Within optB88-vdW//rev-vdW-DF2, WOF4 adsorbed on the O-precovered (12.1 nm⁻²), Si-terminated (112) surface of tetragonal WSi2 (lateral cell area: 1.24 nm²) (remark: the same calculation in rev-vdW-DF2 missed its lab check on clean surfaces; the surface itself rearranges; an adsorbed state may be short-lived; it may split as it lands; may include a further rebuilding of the surface) is found to have an adsorption energy (negative if bound) of -0.85 eV and a change in adsorption energy from the clean surface (positive if weaker) of -0.16 eV.